Computed values

dried amorphous SiO2, with strained, exposed Si and 1.4 free OH per nm², reaction O-H* + SiHCl3 → O-SiHCl2* + HCl, 1.45 nm² cell, gas at 10 Pa by transition-state theory on rev-vdW-DF2//r2SCAN+rVV10 (remark: this method missed its lab check on sticking probabilities; a higher saddle may lie on the way; one patch of a glass that a learned potential made; the slab has a lower form; with estimated vibrations) -> log10 of the net rate per site in s⁻¹, ignoring competing reactions (150 °C) -6.0, log10 of the net rate per site in s⁻¹, ignoring competing reactions (250 °C) -4.9, log10 of the net rate per site in s⁻¹, ignoring competing reactions (350 °C) -4.2, log10 of the net rate per site in s⁻¹, ignoring competing reactions (450 °C) -3.6